Computed values

CsLiCd3O4 [Cm], neutral Cd vacancy (site 1 of 3), 27-atom cell / LDA / net μ_spin per cell: 2 μ_B / maximum local spin moment: 0.616 μ_B